First-principles data

clean Co(0001), tetrakis(dimethylamido)hafnium adsorbed on a full inhibitor layer of butanethiol (bound by BuSH → C4H9S* + ½ H2; 6.1 per nm²), less one molecule per cell,, 1.47 nm² surface unit cell, gas-phase pressure of 10 Pa / transition-state theory on rev-vdW-DF2//r2SCAN+rVV10 (remark: not checked against measurements; with estimated vibrations) / log10(θ) at adsorption-desorption equilibrium for the intact molecule, 250 °C, reactions ignored: -11.4